DFT results

restructured surface of fluorine-containing amorphous HfO2 following exchange of 3.3 oxygen atoms per nm² for 2 F apiece, reaction O(surface) + 2 HF(g) → 2 F(surface) + H2O(g), A = 1.20 nm² per surface cell by (RPA+rSE)@PBEsol//r2SCAN+rVV10 (remark: not checked against measurements; a rebuilt layer, which a real surface needn't reach; one patch of a glass that a learned potential made; rSE may overbind here; the slab may be too thin) -> mean reaction energy (from zero up to this coverage) -1.68 eV
single W adatom on diamond(111), with one H on each top C atom by r2SCAN+rVV10 (remark: a lower site between the capping atoms may have been missed) -> distance to the nearest H atom (at the easiest hop's saddle) 2.49 Å, height above the clean surface's outermost atom (at the easiest hop's saddle) 2.15 Å, Bader charge (at the easiest hop's saddle) 0.04 e, magnitude of its Hirshfeld spin moment (at the easiest hop's saddle) 5.62 μB
hydroxylated monoclinic ZrO2(-111) facet bearing 4.5 bridging OH groups per square nanometer, reaction [C4H10O3P]H* + MoO2Cl2 → [C4H10O3P]MoO2Cl* + HCl at a full inhibitor layer of butylphosphonic acid (bound by BuPO3H2 + OH* → PC4H10O3* + H2O; 4.5 per nm²), slab cell with a surface area of 1.33 nm² by optB88-vdW//r2SCAN+rVV10 (remark: not checked against measurements; a chelated product may be lower; the reference layer relaxed to a lower form; the separated products may be too high) -> reaction energy (from the separated reactants to the separated products) 0.18 eV
PtAl [#198], suspended (111)-oriented film, 1.13 nm in thickness,, Pt-terminated upper face with the next Al layer 0.87 Å below the cut, dissimilar lower face, 16 atomic layers by PBEsol on rescaled r2SCAN geometries (remark: not checked against measurements) -> excess energy over the bulk crystal (0 K) 0.340 eV/atom, excess energy per nominal surface area (0 K) 2.12 J/m²
perovskite BaTiO3 with 5 Ca for Ba in 8 formula units, one quasi-random cell, stress-free, space group Pmm2, pseudocubic axes a ≤ b ≤ c, single domain at 0 K and fixed strain by DFT-PBEsol (remark: the same calculation in r2SCAN+rVV10 missed its lab check; the perovskite cell's tilts and polarity may come from its cation order; the cell is polar, so this may be a frozen ferroelectric's response) -> permittivity between fields of ±1 MV/cm (along a) 134, polarization induced by 1 MV/cm (along a) 11.76 μC/cm², energy density stored at 1 MV/cm (along a) 5.24 J/cm³
bare TiN(100), MoCl5 adsorbed on a full inhibitor layer of methanethiol (bound by MeSH → CH3S* + ½ H2; 6.2 per nm²), less one molecule per cell,, 1.78 nm² cell by rev-vdW-DF2//r2SCAN+rVV10 (remark: not checked against measurements; it binds more strongly between the inhibitors; its electronic state is in doubt; the adsorbed precursor is ionized, so this holds only at about one per cell) -> molecular adsorption energy (negative if bound) -1.13 eV
gallium-doped wurtzite Al0.67Sc0.33N (8.33% of cation sites), (0001) thin film under 0% biaxial strain, one quasirandom Al28Sc16Ga4N48 supercell, monodomain state by DFT-r2SCAN (remark: the same calculation in r2SCAN+rVV10 missed its lab check) -> piezoelectric constant d33,f of a clamped film (along its normal) 10.93 pm/V
diamond cubic silicon, defect pair of a carbon interstitial and a hydrogen interstitial (C_i–H_i), most stable configuration of each charge state by DFT-r2SCAN (remark: one charge would lose its carrier to a band) -> transition level above valence band (0/-1) 0.80 eV, pressure coefficient of the transition level's height above the valence band (0/-1) -21 meV/GPa, pressure coefficient of the transition level's depth below the conduction band (0/-1) 3 meV/GPa
amorphous In-Ga-Zn oxide (In:Ga:Zn = 1:4:1), O atom (neighbours Ga at 1.82 Å (which has 3 O), Ga at 1.99 Å (5 O), In at 2.18 Å (5 O); 5.64 Å from the defect) at an O vacancy holding one H (charge 0; as H on metal; the missing O was bonded to 1 In, 1 Ga and 2 Zn; nearest metals Zn at 1.7 Å, Zn at 1.9 Å, Ga at 2.2 Å, In at 2.4 Å and Ga at 3.5 Å) by LAK on r2SCAN geometries (remark: a learned potential made the glass; this form is never the stable one in HSE06) -> net s spin on the atom (in its PAW sphere) 0.006 electrons, net p spin on the atom (in its PAW sphere) 0.086 electrons
scission of surface-bound COH into surface-bound OH and a carbon adatom on the Al termination of Al3Ta(110) by rev-vdW-DF2 (remark: this method missed its lab check) -> activation barrier from the adsorbed reactant 0.39 eV
Cu(111)/MoSi2(110) heterointerface (fcc Cu, C11b MoSi2), from bottom to top, 3:1 cell coincidence, strain no more than 1.7%, close-packed rows aligned by DFT-r2SCAN (remark: an idealized interface) -> net Bader charge per area of the lower Cu -0.9 e/nm², net Bader charge per area of the upper MoSi2 0.9 e/nm²
the gas-phase reaction TaCl5(NHMe2) → TaCl5 + HNMe2 by a collision-limit estimate on CCSD(T)//PBE0-D3(BJ) (remark: not checked against measurements) -> log10 of an upper bound on the high-pressure rate constant in s⁻¹ (200 °C) 4.2, log10 of an upper bound on the high-pressure rate constant in s⁻¹ (300 °C) 6.7, log10 of an upper bound on the high-pressure rate constant in s⁻¹ (400 °C) 8.4
β-Si3N4(0001) with 6.0 NH2 and 6.0 NH per nm², reaction N-H* + MoF6 → N-MoF5* + HF (first ligand exchange), 1.50 nm² cell by RPBE//r2SCAN+rVV10 (remark: r2SCAN+rVV10 missed its lab check on barriers; a lower path may exist) -> activation barrier (from the adsorbed state) 1.09 eV, transition-state energy (relative to the separated reactants) 1.24 eV, overall barrier (largest rise from any state to a later one, desorption included) 1.24 eV
interstitial hydrogen near the interface between amorphous SiO2 and amorphous InGaZnO4 in model 2, depth of 1.5 Å in amorphous SiO2 from interface 1, 1 O neighbor(s) in charge state +1, 1 O neighbor(s) in charge state -1 by TASK (remark: one site in one model; one charge is only metastable; the H stays a proton, with its electrons on the stack's own atoms; its depth differs with its charge; the same calculation in HSE06 missed its lab check) -> transition level above valence band of amorphous InGaZnO4 (+1/0) 3.14 eV
gas-phase reaction Ag(NEtMe) → AgH + MeN=CHMe by PBE0-D3(BJ) -> magnitude of the transition state's imaginary frequency 1022 cm-1, C-H distance in the transition state (breaking bond) 1.465 Å, Ag-N distance in the transition state (breaking bond) 2.346 Å, Ag-H distance in the transition state (forming bond) 1.859 Å
gas-phase reaction AsMe2(NMe2) → AsMe2 + NMe2 by PBE0-D3(BJ) (remark: not checked against measurements) -> bond dissociation enthalpy at 298 K 227.5 kJ/mol, reaction entropy at 298 K and 1 bar 187 J/(mol K)